Simulation summary

formula, case, theory, remark, result
gaseous WCl5(OiPr), name: pentachloro(isopropoxo)tungsten, r²SCAN-D4//ωB97X-D3(BJ), not checked against measurements; the ion is at best metastable, adiabatic ionization energy 9.44 eV
gaseous IrF3(NH2), name: amidotrifluoroiridium, PBE0-D3(BJ)//ωB97X-D3(BJ), not checked against measurements; a ground state's spin is unsure, adiabatic ionization energy 10.21 eV
gaseous AlCl2(NEt2), name: dichloro(diethylamido)aluminium, B2GP-PLYP-D3(BJ)//ωB97X-D3(BJ), not checked against measurements, adiabatic ionization energy 8.12 eV; adiabatic electron affinity 0.64 eV; anion vertical detachment energy 1.77 eV
gaseous WO2H2, name: dihydridodioxotungsten, B2GP-PLYP-D3(BJ)//ωB97X-D3(BJ), not checked against measurements, adiabatic ionization energy 11.95 eV; vertical electron affinity 1.41 eV; adiabatic electron affinity 1.81 eV; anion vertical detachment energy 2.35 eV
gaseous AsH2Me, name: methylarsine, r²SCAN-D4//ωB97X-D3(BJ), -, adiabatic ionization energy 8.92 eV
gaseous S(NEtMe), name: (ethylmethylamido)sulfur, ωB97M-V//ωB97X-D3(BJ), not checked against measurements, adiabatic ionization energy 7.56 eV
gaseous AgCl, name: silver monochloride, ωB97M-V//ωB97X-D3(BJ), not checked against measurements, adiabatic ionization energy 9.85 eV; vertical electron affinity 1.31 eV; adiabatic electron affinity 1.42 eV; anion vertical detachment energy 1.52 eV
gaseous GaCl2(SMe2), name: dichloro(dimethyl sulfide)gallium, ωB97M-V//ωB97X-D3(BJ), not checked against measurements, adiabatic ionization energy 6.47 eV